CsAgZrF6 (P312), neutral interstitial oxygen (O_i), relative to the pure elements, supercell of 27 atoms by DFT-PBEsol => E_f 1.6 eV
YbCuBi (P63mc), (10-10) surface, 7.9 Å thin film by DFT-r2SCAN (remark: doubtful) => DOS within ~0.2 eV of EF 2.216 states/eV per atom
Sn2Ge2S3Se5 (Pm) by PET-MAD-S 1.6+D3(BJ) (machine-learned potential) (remark: without LO-TO splitting) => highest-frequency Γ mode without LO–TO splitting 331 cm⁻¹
Ca4AuZn (P4/mmm), (110) surface, 10.3 Å film by rev-vdW-DF2 => workfunction 3.1 eV
Cs2MgBr3Cl (Immm) by DFT-PBEsol => E_form -1.9 eV atom⁻¹
CaRh6Ge3Sb (P-6m2), silicon-on-germanium substitution (Si_Ge), on 1 of 9 sublattice sites by DFT-PBEsol => DOS within ~0.4 eV of EF 0.396 states/eV per atom
CaMg2MnSe4 (Fmmm), neutral vacant calcium site (Va_Ca), relative to the pure elements, supercell of 32 atoms by DFT-r2SCAN => E_f 5.1 eV
La2SnO (P4/nmm) by DFT-PBEsol => DOS within ~0.2 eV of EF 0.268 states/eV per atom
V2Mo2S4TeSe3 (Pm) by vdW-DF-cx => DOS within ~0.4 eV of EF 0.323 states/eV per atom, spin polarisation near the Fermi level -28.25 %, largest on-site spin moment 0.798 μ_B
MgZn2S3 (I-4m2), (100) surface, 3.8 Å thin film by HSE06@PBE => calculated minimum direct band gap 4.114 eV
Y2Ir3Si5 (C2/c), gallium-on-silicon substitution (Ga_Si) (site 3 of 3), on 1 of 20 sublattice sites by DFT-HSE06 (remark: doubtful: the cell isn't fully relaxed) => DOS within ~0.4 eV of EF 0.272 states/eV per atom
HfTiSnS6 (Cm), two-dimensional crystal, 2 ML by DFT-r2SCAN => effective mass of electrons 0.57 mₑ
YNbSn (P4/nmm), (100) surface, 10.4 Å thin film by DFT-PBEsol => workfunction 3.7 eV
geikielite (MgTiO3) (R-3), (10-11) surface, 12.5 Å film by DFT-HSE06 => EA 2.1 eV
HfNbCr4 (F-43m), manganese-on-chromium substitution (Mn_Cr), on 1 of 16 sublattice sites by DFT-HSE06 => energy of substitution 0.7 eV
Be2CdSe3 (Fdd2), (010) surface, 17.4 Å thin film by PBEsol+D3 => EA 3.4 eV
MnAl6 (Cmcm), rhenium-on-manganese substitution (Re_Mn), on 1 of 4 sublattice sites by DFT-r2SCAN => DOS within ~0.4 eV of EF 0.293 states/eV per atom
InSn (I41/amd) by PET-OMat-S (machine-learned potential) => volume per atom 28 Å3/atom
V3Cr (P4/mmm) by PET-OMat-S (machine-learned potential) => elastic stiffness constant C44 3.66 GPa, Poisson's ratio (Hill) 0.453
Ca2AlO4 (I4/mmm), Cd substituting for Al, 1 in 5 by SevenNet-l3i5 (machine-learned potential) => energy of substitution 7.6 eV
Ni8Cu3 (C2/m) by PET-OMat-S (machine-learned potential) => E_form 0.0 eV atom⁻¹
Ta2NbNi3Al6 (Cm), neutral Ta vacancy (next to 7 Al, 5 Ni and 2 Ta), 36-atom cell by HISS => DOS within ~0.4 eV of EF 0.417 states/eV per atom
Sr2CaPbTe4 (P2/m), neutral O interstitial, 32-atom cell by DFT-HSE06 => calculated largest gap near EF 2.245 eV, calculated energy separation between the highest filled and lowest empty states 2.245 eV
VW3CN3 (P3m1) by DFT-r2SCAN => lattice parameter along the a axis 2.851 Å, c-axis lattice parameter 11.23 Å, D_calc 13.79 g/cm³, mean nearest-neighbour (NN) spacing 2.152 Å, shortest interatomic contact 2.120 Å
MgGaNO (Pca21), (100) surface, 14.0 Å film by DFT-PBEsol => surface energy γ 1.6 J m⁻²
InGeI3 (Cmcm), neutral vacant iodine site (Va_I) (site 2 of 2), relative to the pure elements, supercell of 30 atoms by DFT-HSE06 (remark: doubtful: it includes the strain energy of another functional's geometry) => E_f 2.5 eV
Hg2ZnSTe2 (I-4m2), (100) surface, 6.5 Å film by DFT-r2SCAN => mean nearest-neighbour (NN) spacing 2.587 Å, film thickness measured between the outermost atomic centers 5.046 Å, shortest interatomic contact 2.521 Å
Cd2Zn2Se3Te (Cm) by DFT-HSE06 => calculated largest gap near EF 1.588 eV, calculated energy separation between the highest filled and lowest empty states 1.588 eV
Sc5Ir4Pd (P4/mmm) by DFT-HSE06 (remark: doubtful) => DOS within ~0.2 eV of EF 0.194 states/eV per atom
AuCuSeS3 (P21/m), (001) surface, 22.9 Å thin film by DFT-HSE06 => EA 4.4 eV
Ta3AlC2 MAX phase, zirconium-on-tantalum substitution (Zr_Ta) (3-fold site), on 1 of 24 sublattice sites by DFT-PBEsol => energy of substitution -0.3 eV
Nb3PdS6 (R-3), (11-20) surface, 8.7 Å thin film by r²SCAN+D3(BJ) => workfunction 5.4 eV